Crystal & Symmetry & Theory & Result & lab value \\
\hline
Rb2LiAlAs2 & #72 & r²SCAN+rVV10 & density 3.73 g/cm³; energy above competing phases -65 meV/atom; cohesive energy 2.97 eV/atom & - \\
Na3In2V3O12 & #230 & r²SCAN & density 4.21 g/cm³; energy above competing phases -25 meV/atom; cohesive energy 5.17 eV/atom & - \\
Pt4CuAl & P2/m & r²SCAN & density 16.68 g/cm³; energy above competing phases 76 meV/atom; cohesive energy 5.51 eV/atom; states at Fermi level 0.46 per eV per atom & - \\
PbZr2N2 & P4/nmm & r²SCAN & density 8.62 g/cm³; cohesive energy 6.15 eV/atom; states at Fermi level 0.344 per eV per atom & - \\
Zr5Pt2In4 & Pnnm & r²SCAN & density 9.40 g/cm³; energy above competing phases 9 meV/atom; cohesive energy 5.21 eV/atom; states at Fermi level 0.51 per eV per atom & - \\
Sc8Ti7N14 & #12 & r²SCAN & density 4.73 g/cm³; energy above competing phases 9 meV/atom; cohesive energy 6.59 eV/atom; states at Fermi level 0.20 per eV per atom & - \\
Ho6Ir5 & Immm & r²SCAN & density 14.06 g/cm³; energy above competing phases 12 meV/atom; states at Fermi level 0.38 per eV per atom & - \\
beta-As2Te3 & R-3m & rev-vdW-DF2 & density 6.26 g/cm³; energy above competing phases -5 meV/atom & As2Te3 (monoclinic, C2/m): density 6.25 g/cm³ \\